Calculated properties

| Compound | Symmetry | Case | Method | Result |
|---|---|---|---|---|
| Br4CdZn | #10 | in the MgZnBr4 lattice | rev-vdW-DF2 | ⟨d_NN⟩ 2.656 angstrom; mean Cd-site bond distance (CN = 6) 2.756 angstrom |
| N2NiSi | #156 | - | r2SCAN meta-GGA | calculated band gap E_g 0.00 eV |
| In4SSeTe2 | - | 2D slab, +0.75% uniaxial strain along the shortest lattice vector | MACE-MPA-0 (machine-learned potential) | E(ε) − E(0) 0.247 meV atom⁻¹; in-plane uniaxial stress (+ tensile, − compressive) 0.277 N/m |
| hexagonal boron nitride | - | (0001) in-plane biaxial strain of -0.5% | non-SCC DFTB+LJ (tight binding) | electron band mass 0.56 mₑ |
| CCu2Mg2O | #160 | - | SevenNet-0 (machine-learned potential) | c11 108.6 GPa; c12 78.53 GPa; c13 61.05 GPa; c33 91.82 GPa; c44 23.07 GPa |
| Co2PtSi6 | #71 | - | DFT (PBE) | V/N 13.9 Å³ per atom |
| MnTe2Zn | #115 | (001) in-plane biaxial strain of -0.75% | DFT (PBEsol) | electron band mass 0.65 mₑ |
| Ge5N8Si | #6 | (001) in-plane biaxial strain of +1% | DFT (PBE) | electron band mass 0.26 mₑ |